Computed values

With HSE06 on r²SCAN geometries, we obtain for a Zn atom (bonded to 4 O; 3.63 Å from the defect) at interstitial H (charge -1; as H on metal; nearest metals Zn at 1.7 Å, In at 1.9 Å, Zn at 2.6 Å, Zn at 2.8 Å and Zn at 3.2 Å) in a-In-Zn-O (cation ratio In:Zn = 1:3) (remark: such values missed their lab check; a learned potential made the glass; usually not the lowest form at this charge) a ⁶⁷Zn quadrupolar coupling constant C_Q of -28.1 MHz.